DFT results

When Ti2TaP2 [P4/mbm] is calculated with r²SCAN, the heat of formation is -1.08 eV atom⁻¹.

We ran HSE06 on C10H12BrNO3S [P21] and found that its computed minimum direct energy gap is 4.65 eV and its computed band gap with SOC is 4.60 eV.

We ran r²SCAN on Sr3Ag4Sn4 [Immm] and found that its average Bader volume of Sr is 20.1 Å³, its average Bader volume of Ag is 24.6 Å³ and its average Bader volume of Sn is 32.7 Å³.

When LaNiGa2Al4 [P4/mmm] is calculated with r²SCAN, the absorption cross section per particle volume (C_abs/V) for a small sphere immersed in water, 400 to 700 nm is 11 μm²/μm³ and the absorption cross section per particle volume (C_abs/V) for a small sphere immersed in water, 700 to 1350 nm is 5.2 μm²/μm³.

We ran r²SCAN on Cu2NiGeSe4 [C2] and found that its atomic volume is 21.0 Å3/atom.

When Ca2HgOsO6 [R3] is calculated with HSE06, the computed energy gap is 1.31 eV.

When RbBe2UCl8 [R-3] is calculated with r2SCAN+U, the EFG Vzz (Rb) is 2.03 ×10²¹ V/m², the ηQ(Rb) is 0.00, the magnitude of the Rb quadrupole coupling constant is 6.56 MHz, the Rb NQR frequency ν_NQR (highest line) is 3.28 MHz, the EFG Vzz (Be) is -0.38 ×10²¹ V/m² and the ηQ(Be) is 0.00.

We ran r²SCAN on SmNi9In2 [P4/mbm] and found that its Sm 5d electron count per atom (filled states) is 2.4, its samarium 5d band centre (filled states only, Fermi level at zero) is -2.81 eV, its Ni 3d electron count per atom (filled states) is 8.8, its nickel 3d band centre (filled states only, Fermi level at zero) is -2.09 eV, its In 5s electron count per atom (filled states) is 1.2 and its indium 5s band centre (filled states only, Fermi level at zero) is -6.74 eV.

When LaMg6Si2 [P4/mmm] is calculated with r²SCAN, the elastic constant C11 is 103 GPa, the elastic constant C12 is 37.0 GPa, the elastic constant C13 is 27.5 GPa, the elastic constant C33 is 98.0 GPa, the elastic constant C44 is 35.8 GPa and the elastic constant C66 is 50.0 GPa.

We ran r2SCAN+rVV10 on Cs3Pa3US8 [R-3m] and found that its EFG Vzz (Cs) is -14.1 ×10²¹ V/m², its ηQ(Cs) is 0.58, its magnitude of the Cs quadrupole coupling constant is 1.17 MHz and its Cs NQR frequency ν_NQR (highest line) is 0.241 MHz.

When Zr5TiZn6 [Cmmm] is calculated with r²SCAN, the atomic volume is 17.8 Å3/atom.

When Sc2AlMoO6 [R3] is calculated with r2SCAN+U, the distance between the nearest aluminum and oxygen atoms is 1.90 Å, the distance between the nearest scandium and oxygen atoms is 2.03 Å and the distance between the nearest molybdenum and oxygen atoms is 2.10 Å.

When MnTa2(P2O7)3 [P21/c] is calculated with r2SCAN+U shifted to the HSE06 gap, the index of refraction at 20° to the a-axis for a wavelength of 589 nm is 1.73, the refractive index along the b axis at 589 nm is 1.74 and the n(589 nm) at 42° from c is 1.77.

We ran r²SCAN on LiHgPuO5 [C2/c] and found that its atomic volume is 14.6 Å3/atom.

We ran r2SCAN+rVV10 on Y6SnTe5 [C2/m] and found that its average Bader volume of Y is 17.3 Å³, its average Bader volume of Sn is 41.8 Å³ and its average Bader volume of Te is 41.0 Å³.

When HfP2 [I4/mcm] is calculated with r²SCAN, the spectral reflectance R(λ) at 450 nm is 45 %, the spectral reflectance R(λ) at 550 nm is 41 %, the spectral reflectance R(λ) at 633 nm is 39 % and the spectral reflectance R(λ) at 650 nm is 39 %.